Relaxed structures from a DFT study of interstitial Ge at the 90° Shockley partial in Si (Fd-3m)

They can include metastable forms and reference structures, such as a clean host or a free molecule. Learned potentials proposed many of the starting structures, and made any amorphous part.

The defect in the dipole's cell (GeSi576, charge -2), relaxed in r2SCAN:
577
Lattice="18.8433 -18.9121 -0.0004 21.0148 18.9121 -0.0003 0 0 15.3992" pbc="T T T"
Si 16.447 -12.998 0.038
Si 23.086 -12.985 0.043
Si 18.663 -12.208 0.036
Si 25.259 -12.144 0.039
Si 11.922 -9.858 0.028
Si 18.63 -9.848 -0.001
Si 7.479 -6.652 0.046
Si 9.708 -5.788 0.045
Si 35.37 2.717 0.042
Si 30.649 3.437 0.008
Si 30.696 5.833 0.016
Si 32.935 6.658 0.037
Si 26.256 9.062 0.001
Si 28.492 9.864 0.028
Si 15.175 12.156 0.033
Si 21.765 12.202 0.026
Si 17.36 12.964 0.011
Si 23.978 12.997 0.04
Si 17.273 15.303 0.037
Si 21.013 -16.151 0.09
Si 16.553 -15.356 0.068
Si 9.703 -3.373 0.065
Si 31.854 -2.934 0.08
Si 5.08 -2.747 0.097
Si 38.038 -0.419 0.115
Si 35.834 0.399 0.05
Si 8.652 2.896 0.127
Si 4.346 3.573 0.095
Si 23.885 15.357 0.076
Si 19.443 16.133 0.069
Si 4.757 -0.39 0.244
Si 2.505 0.404 0.168
Si 32.302 -0.688 0.454
Si 9.102 0.617 0.524
Si 11.368 0.625 1.43
Si 34.388 -0.611 1.536
Si 15.752 -0.407 1.699
Si 28.879 -0.444 1.741
Si 24.657 0.407 1.733
Si 13.151 -3.482 1.824
Si 19.887 -3.55 1.838
Si 26.45 -3.546 1.846
Si 15.447 -2.749 1.825
Si 22.117 -2.734 1.834
Si 22.402 -0.386 1.772
Si 18.006 0.387 1.765
Si 18.292 2.735 1.824
Si 24.958 2.751 1.841
Si 11.783 2.908 1.786
Si 20.523 3.547 1.84
Si 27.247 3.494 1.85
Si 13.998 3.593 1.808
Si 14.058 5.933 1.848
Si 15.271 -9.872 1.924
Si 21.943 -9.841 1.921
Si 28.515 -9.796 1.872
Si 17.503 -9.075 1.917
Si 24.14 -9.024 1.914
Si 30.725 -6.782 1.87
Si 17.545 -6.709 1.879
Si 24.163 -6.677 1.881
Si 13.082 -5.862 1.878
Si 19.774 -5.908 1.874
Si 26.371 -5.892 1.866
Si 28.664 -2.8 1.863
Si 20.636 5.905 1.873
Si 27.328 5.87 1.891
Si 16.266 6.698 1.871
Si 22.866 6.701 1.884
Si 9.685 6.8 1.864
Si 16.286 9.042 1.909
Si 22.904 9.062 1.918
Si 11.896 9.813 1.869
Si 18.482 9.851 1.917
Si 25.133 9.851 1.93
Si 17.693 -16.154 1.996
Si 19.891 -15.354 2.007
Si 13.042 -13.071 1.971
Si 19.782 -12.998 1.965
Si 15.277 -12.251 1.954
Si 21.981 -12.196 1.962
Si 10.809 -9.03 1.954
Si 10.828 -6.627 1.957
Si 32.914 -6.017 1.975
Si 6.325 -5.883 1.977
Si 32.869 -3.697 2.032
Si 6.255 -3.511 2.012
Si 35.015 -2.833 1.955
Si 8.475 -2.648 2.025
Si 39.053 0.404 2.048
Si 31.668 2.617 1.988
Si 5.441 2.769 2.031
Ge 34.051 3.354 1.978
Si 7.57 3.662 2.039
Si 7.507 5.994 1.969
Si 29.582 6.638 1.953
Si 29.604 9.037 1.953
Si 18.445 12.207 1.953
Si 25.114 12.22 1.961
Si 20.651 12.986 1.956
Si 20.558 15.336 1.99
Si 22.748 16.147 2.008
Si 1.439 -0.403 2.085
Si 31.062 0.318 2.166
Si 5.817 0.422 2.198
Si 8.097 -0.309 2.385
Si 12.387 -0.308 3.426
Si 33.824 0.636 3.402
Si 14.677 0.397 3.598
Si 27.802 0.357 3.647
Si 12.033 -2.65 3.741
Si 19.079 -0.411 3.697
Si 25.587 -0.396 3.711
Si 21.324 0.408 3.706
Si 15.005 2.742 3.724
Si 10.78 3.759 3.737
Si 18.622 -9.858 3.845
Si 25.219 -9.821 3.843
Si 14.154 -9.064 3.843
Si 20.836 -9.058 3.839
Si 27.417 -9.044 3.8
Si 14.191 -6.684 3.806
Si 20.865 -6.701 3.803
Si 27.415 -6.723 3.789
Si 29.634 -6.043 3.787
Si 16.44 -5.914 3.798
Si 23.075 -5.892 3.799
Si 29.645 -3.736 3.778
Si 16.546 -3.553 3.755
Si 23.169 -3.539 3.766
Si 18.799 -2.759 3.758
Si 25.382 -2.747 3.759
Si 28.305 2.683 3.812
Si 21.607 2.756 3.762
Si 17.228 3.531 3.752
Si 23.858 3.552 3.771
Si 17.331 5.887 3.79
Si 23.971 5.912 3.806
Si 10.783 6.065 3.777
Si 13.002 6.744 3.777
Si 19.544 6.695 3.801
Si 26.22 6.685 3.821
Si 13.002 9.067 3.796
Si 19.576 9.053 3.836
Si 15.205 9.829 3.842
Si 21.792 9.847 3.847
Si 21.006 -16.156 3.942
Si 16.531 -15.381 3.905
Si 16.434 -13.016 3.878
Si 23.08 -12.992 3.892
Si 18.652 -12.219 3.881
Si 25.253 -12.156 3.888
Si 11.919 -9.866 3.875
Si 7.481 -6.654 3.896
Si 9.71 -5.79 3.892
Si 9.705 -3.374 3.913
Si 5.078 -2.747 3.949
Si 30.632 3.413 3.938
Si 4.339 3.567 3.945
Si 30.686 5.814 3.904
Si 32.927 6.646 3.896
Si 26.257 9.062 3.851
Si 28.494 9.861 3.88
Si 15.175 12.162 3.893
Si 21.762 12.205 3.882
Si 17.34 13.021 3.879
Si 23.976 12.997 3.891
Si 17.25 15.387 3.924
Si 23.883 15.356 3.93
Si 19.452 16.12 3.927
Si 31.775 -2.863 3.957
Si 38.029 -0.447 3.973
Si 2.49 0.399 4.027
Si 35.313 2.701 4.022
Si 8.653 2.899 3.976
Si 4.748 -0.392 4.097
Si 31.191 -0.607 4.358
Si 35.89 0.435 4.402
Si 9.105 0.621 4.374
Si 11.371 0.623 5.28
Si 28.965 -0.635 5.392
Si 15.75 -0.405 5.548
Si 18.006 0.387 5.617
Si 24.57 0.421 5.642
Si 11.783 2.908 5.636
Si 28.519 -9.791 5.722
Si 30.733 -6.777 5.721
Si 17.546 -6.706 5.727
Si 24.14 -6.702 5.728
Si 13.083 -5.862 5.727
Si 19.774 -5.91 5.724
Si 26.344 -5.936 5.712
Si 19.88 -3.553 5.691
Si 26.389 -3.604 5.687
Si 13.152 -3.483 5.674
Si 28.597 -2.921 5.676
Si 15.446 -2.75 5.673
Si 22.107 -2.74 5.691
Si 22.346 -0.389 5.656
Si 18.292 2.734 5.674
Si 24.934 2.76 5.708
Si 20.522 3.547 5.69
Si 27.217 3.518 5.73
Si 13.998 3.591 5.657
Si 14.057 5.932 5.697
Si 20.636 5.905 5.722
Si 16.266 6.694 5.72
Si 22.866 6.701 5.734
Si 9.688 6.803 5.714
Si 11.904 9.817 5.722
Si 17.675 -16.165 5.843
Si 13.075 -13.019 5.83
Si 19.773 -13.006 5.812
Si 15.306 -12.226 5.803
Si 21.972 -12.206 5.809
Si 15.283 -9.855 5.771
Si 21.931 -9.853 5.769
Si 17.512 -9.067 5.765
Si 10.809 -9.031 5.802
Si 24.127 -9.044 5.763
Si 10.829 -6.626 5.805
Si 32.912 -5.961 5.81
Si 6.326 -5.884 5.826
Si 31.922 2.666 5.848
Si 27.318 5.886 5.755
Si 7.509 5.996 5.819
Si 29.577 6.644 5.82
Si 16.286 9.038 5.759
Si 29.603 9.04 5.811
Si 22.905 9.061 5.767
Si 18.48 9.854 5.761
Si 25.134 9.851 5.78
Si 18.441 12.212 5.795
Si 25.115 12.22 5.81
Si 20.646 12.992 5.813
Si 19.876 -15.362 5.855
Si 32.85 -3.621 5.879
Si 6.259 -3.512 5.86
Si 34.986 -2.735 5.864
Si 8.479 -2.648 5.872
Si 39.028 0.391 5.92
Si 5.444 2.77 5.878
Si 34.139 3.527 5.89
Si 7.572 3.664 5.889
Si 20.552 15.345 5.858
Si 22.746 16.149 5.862
Si 1.427 -0.404 5.95
Si 5.823 0.423 6.04
Si 34.6 -0.398 6.127
Si 8.1 -0.309 6.23
Si 32.296 0.335 6.161
Si 12.386 -0.31 7.274
Si 27.99 0.312 7.359
Si 25.704 -0.399 7.503
Si 14.679 0.4 7.45
Si 27.414 -6.727 7.639
Si 29.635 -6.048 7.639
Si 16.442 -5.912 7.648
Si 29.633 -3.744 7.613
Si 16.543 -3.551 7.607
Si 23.176 -3.535 7.619
Si 18.797 -2.759 7.613
Si 12.031 -2.652 7.59
Si 25.394 -2.743 7.605
Si 19.061 -0.409 7.561
Si 21.295 0.411 7.581
Si 15.005 2.744 7.575
Si 28.371 2.659 7.616
Si 21.596 2.758 7.619
Si 17.227 3.529 7.601
Si 23.847 3.56 7.633
Si 10.78 3.758 7.586
Si 17.331 5.884 7.639
Si 10.782 6.064 7.627
Si 13.002 6.741 7.627
Si 19.543 6.695 7.648
Si 13.002 9.062 7.648
Si 16.446 -13.003 7.734
Si 23.081 -12.992 7.74
Si 18.661 -12.212 7.732
Si 25.254 -12.156 7.737
Si 11.922 -9.851 7.729
Si 18.626 -9.852 7.695
Si 25.219 -9.822 7.692
Si 14.161 -9.058 7.694
Si 20.839 -9.055 7.69
Si 27.417 -9.047 7.651
Si 7.481 -6.651 7.747
Si 14.193 -6.679 7.657
Si 20.867 -6.697 7.655
Si 23.079 -5.891 7.65
Si 9.71 -5.788 7.742
Si 30.707 5.792 7.744
Si 23.966 5.918 7.661
Si 26.213 6.695 7.679
Si 32.934 6.666 7.747
Si 19.577 9.053 7.679
Si 26.255 9.07 7.706
Si 15.199 9.837 7.683
Si 21.793 9.845 7.695
Si 28.493 9.866 7.733
Si 15.166 12.174 7.725
Si 21.766 12.202 7.729
Si 17.342 13.003 7.727
Si 23.979 12.998 7.739
Si 21.01 -16.154 7.785
Si 16.542 -15.364 7.766
Si 9.706 -3.373 7.762
Si 31.759 -2.863 7.818
Si 5.082 -2.746 7.795
Si 37.934 -0.402 7.849
Si 35.341 2.743 7.806
Si 8.653 2.898 7.826
Si 30.706 3.37 7.761
Si 4.342 3.568 7.792
Si 17.244 15.358 7.772
Si 23.888 15.356 7.776
Si 19.424 16.155 7.781
Si 4.766 -0.389 7.942
Si 2.517 0.405 7.864
Si 35.662 0.391 8.003
Si 31.286 -0.58 8.196
Si 9.106 0.619 8.22
Si 11.371 0.625 9.128
Si 29.046 -0.607 9.197
Si 15.745 -0.406 9.405
Si 26.418 -3.582 9.533
Si 13.15 -3.482 9.524
Si 19.886 -3.546 9.542
Si 28.633 -2.893 9.517
Si 15.446 -2.749 9.527
Si 22.116 -2.733 9.54
Si 22.398 -0.384 9.488
Si 17.997 0.386 9.479
Si 24.653 0.409 9.452
Si 18.285 2.734 9.527
Si 24.961 2.753 9.543
Si 11.782 2.909 9.486
Si 20.514 3.548 9.543
Si 27.26 3.49 9.548
Si 13.997 3.594 9.508
Si 14.055 5.935 9.55
Si 15.287 -9.847 9.624
Si 21.94 -9.844 9.62
Si 28.518 -9.794 9.573
Si 17.516 -9.062 9.616
Si 24.136 -9.035 9.613
Si 30.733 -6.784 9.573
Si 17.55 -6.699 9.579
Si 24.153 -6.691 9.579
Si 13.083 -5.862 9.577
Si 19.779 -5.904 9.576
Si 26.359 -5.921 9.561
Si 20.632 5.904 9.571
Si 27.332 5.869 9.591
Si 16.265 6.695 9.564
Si 22.861 6.703 9.587
Si 9.687 6.801 9.565
Si 16.286 9.038 9.598
Si 22.903 9.063 9.618
Si 11.903 9.812 9.573
Si 18.483 9.845 9.608
Si 25.13 9.857 9.631
Si 18.451 12.199 9.639
Si 17.699 -16.147 9.694
Si 19.895 -15.351 9.702
Si 13.081 -13.016 9.674
Si 19.785 -12.996 9.662
Si 15.311 -12.217 9.655
Si 21.982 -12.198 9.659
Si 10.81 -9.024 9.655
Si 10.827 -6.623 9.657
Si 32.915 -5.979 9.658
Si 6.325 -5.879 9.674
Si 32.853 -3.645 9.719
Si 6.258 -3.509 9.709
Si 34.99 -2.766 9.713
Si 8.479 -2.647 9.723
Si 39.066 0.409 9.733
Si 31.948 2.654 9.721
Si 5.444 2.77 9.728
Si 34.168 3.525 9.707
Si 7.572 3.664 9.738
Si 7.508 5.995 9.668
Si 29.589 6.63 9.657
Si 29.608 9.035 9.655
Si 25.115 12.224 9.661
Si 20.65 12.994 9.654
Si 20.553 15.349 9.689
Si 22.749 16.148 9.703
Si 1.448 -0.402 9.769
Si 34.604 -0.427 9.906
Si 5.829 0.425 9.892
Si 8.105 -0.308 10.082
Si 32.32 0.311 10.068
Si 12.382 -0.307 11.128
Si 28.053 0.321 11.206
Si 25.755 -0.388 11.345
Si 14.669 0.398 11.301
Si 12.031 -2.649 11.442
Si 19.084 -0.409 11.408
Si 21.336 0.407 11.421
Si 15.001 2.742 11.426
Si 10.779 3.758 11.438
Si 18.634 -9.843 11.546
Si 25.222 -9.818 11.544
Si 14.163 -9.054 11.545
Si 20.848 -9.047 11.541
Si 27.42 -9.041 11.502
Si 14.194 -6.675 11.508
Si 20.877 -6.689 11.505
Si 27.421 -6.72 11.49
Si 29.642 -6.04 11.49
Si 16.445 -5.909 11.5
Si 23.091 -5.88 11.5
Si 29.649 -3.734 11.463
Si 16.547 -3.549 11.459
Si 23.192 -3.523 11.466
Si 18.802 -2.757 11.464
Si 25.415 -2.731 11.45
Si 28.388 2.668 11.465
Si 21.605 2.758 11.461
Si 17.223 3.532 11.453
Si 23.856 3.551 11.468
Si 17.327 5.889 11.488
Si 23.97 5.912 11.505
Si 10.781 6.065 11.479
Si 12.999 6.746 11.481
Si 19.542 6.691 11.498
Si 26.218 6.687 11.515
Si 19.578 9.046 11.528
Si 12.999 9.069 11.504
Si 26.256 9.065 11.549
Si 15.205 9.82 11.527
Si 21.791 9.847 11.544
Si 21.013 -16.152 11.636
Si 16.564 -15.347 11.617
Si 16.458 -12.989 11.584
Si 23.083 -12.989 11.592
Si 18.672 -12.201 11.582
Si 25.256 -12.153 11.588
Si 11.925 -9.849 11.579
Si 7.479 -6.648 11.593
Si 9.709 -5.786 11.593
Si 9.704 -3.372 11.613
Si 5.081 -2.746 11.645
Si 35.368 2.762 11.622
Si 30.725 3.385 11.612
Si 4.345 3.571 11.643
Si 30.713 5.802 11.594
Si 32.942 6.667 11.595
Si 28.492 9.869 11.574
Si 15.182 12.149 11.563
Si 21.765 12.205 11.575
Si 17.357 12.981 11.57
Si 23.977 12.999 11.589
Si 17.268 15.33 11.607
Si 23.886 15.358 11.624
Si 19.442 16.149 11.616
Si 31.79 -2.893 11.671
Si 38.027 -0.399 11.657
Si 2.51 0.404 11.706
Si 35.805 0.423 11.668
Si 8.651 2.9 11.677
Si 4.76 -0.389 11.788
Si 31.361 -0.615 12.088
Si 9.102 0.622 12.076
Si 11.366 0.623 12.982
Si 29.11 -0.591 13.06
Si 15.746 -0.404 13.249
Si 22.425 -0.388 13.339
Si 18.003 0.391 13.319
Si 24.693 0.406 13.301
Si 11.781 2.907 13.337
Si 28.519 -9.787 13.426
Si 30.733 -6.756 13.435
Si 17.553 -6.698 13.43
Si 24.161 -6.682 13.43
Si 13.083 -5.86 13.429
Si 19.783 -5.903 13.426
Si 26.369 -5.907 13.412
Si 26.432 -3.567 13.382
Si 13.15 -3.481 13.376
Si 19.894 -3.546 13.393
Si 28.649 -2.868 13.363
Si 15.444 -2.749 13.375
Si 22.128 -2.733 13.39
Si 18.29 2.738 13.375
Si 24.958 2.755 13.384
Si 20.522 3.549 13.389
Si 27.24 3.502 13.379
Si 13.996 3.59 13.358
Si 14.056 5.93 13.398
Si 20.635 5.907 13.422
Si 27.327 5.878 13.434
Si 16.263 6.695 13.419
Si 22.865 6.7 13.433
Si 9.688 6.806 13.416
Si 11.899 9.832 13.431
Si 17.702 -16.148 13.549
Si 13.095 -13.013 13.52
Si 19.785 -12.994 13.515
Si 15.319 -12.211 13.505
Si 21.983 -12.195 13.511
Si 15.29 -9.842 13.475
Si 21.943 -9.84 13.471
Si 17.52 -9.059 13.467
Si 10.81 -9.025 13.504
Si 24.14 -9.027 13.464
Si 10.828 -6.622 13.507
Si 32.939 -6.014 13.495
Si 6.325 -5.883 13.525
Si 32.906 -3.696 13.547
Si 35.027 -2.773 13.528
Si 34.188 3.531 13.538
Si 7.509 5.998 13.52
Si 29.579 6.657 13.491
Si 16.285 9.038 13.454
Si 29.603 9.05 13.497
Si 22.904 9.061 13.465
Si 18.487 9.833 13.457
Si 25.133 9.851 13.478
Si 18.457 12.18 13.485
Si 25.114 12.22 13.51
Si 20.651 12.99 13.503
Si 20.556 15.345 13.536
Si 19.898 -15.35 13.555
Si 6.257 -3.511 13.56
Si 8.477 -2.647 13.573
Si 1.454 -0.4 13.624
Si 34.797 -0.402 13.554
Si 39.075 0.408 13.59
Si 31.97 2.675 13.568
Si 5.444 2.771 13.579
Si 7.572 3.666 13.59
Si 22.749 16.149 13.554
Si 5.818 0.424 13.742
Si 32.571 0.363 13.784
Si 8.096 -0.309 13.932
Si 12.382 -0.31 14.975
Si 28.114 0.339 15.08
Si 19.081 -0.407 15.247
Si 25.794 -0.393 15.203
Si 14.676 0.4 15.151
Si 27.438 -6.692 15.343
Si 16.443 -5.912 15.349
Si 16.546 -3.55 15.306
Si 29.66 -3.634 15.335
Si 23.199 -3.524 15.319
Si 18.801 -2.756 15.309
Si 12.028 -2.652 15.291
Si 25.426 -2.73 15.307
Si 21.326 0.408 15.255
Si 15.006 2.743 15.275
Si 28.355 2.694 15.293
Si 21.607 2.757 15.311
Si 17.227 3.533 15.303
Si 23.862 3.551 15.317
Si 10.778 3.757 15.287
Si 17.33 5.89 15.34
Si 10.781 6.063 15.328
Si 13.001 6.74 15.327
Si 13.001 9.061 15.348
Si 25.23 -9.806 15.394
Si 14.159 -9.059 15.397
Si 20.844 -9.049 15.392
Si 27.428 -9.021 15.353
Si 14.194 -6.679 15.358
Si 20.876 -6.691 15.356
Si 29.651 -5.967 15.351
Si 23.09 -5.88 15.35
Si 23.97 5.911 15.354
Si 19.544 6.695 15.352
Si 26.219 6.683 15.367
Si 19.577 9.053 15.386
Si 15.203 9.825 15.386
Si 21.793 9.845 15.394
